Calculations on the reaction chain-C6* → 2 CCC* on Si-terminated tetragonal MoSi2(112) (chain-C6: a chain of bare carbon atoms) with r2SCAN+rVV10//rev-vdW-DF2 (remark: the same calculation in rev-vdW-DF2 missed its lab check) yield an activation barrier relative to the adsorbed reactant of 2.80 eV. With RPBE//rev-vdW-DF2, we obtain for the reaction Mo(CH2CHCH2)Cp(CO)2* → Mo(cyclo[CCHCHCHCH])(CH2CHCH2)(CO)2* + H* on Mo(110) precovered with 1.7 CH2CHCH2 per nm² (supercell area of 1.75 nm²) (remark: an adsorbed state may be short-lived) an activation barrier relative to the adsorbed reactant of 1.44 eV. With rev-vdW-DF2, we obtain for BN* dissociation to B* and N* on the Ru(101̄5) surface (remark: this method missed its lab check) an activation barrier relative to the adsorbed reactant of 1.50 eV. With optB88-vdW//rev-vdW-DF2, we obtain for SiBr₃CH₃* dissociation to SiBr₃* + CH₃* on Si-terminated TiSi₂ (C54) (111) (remark: the same calculation in rev-vdW-DF2 missed its lab check) an activation barrier relative to the adsorbed reactant of 1.95 eV and an E_a,app (from the gas-phase reactant) of 1.35 eV.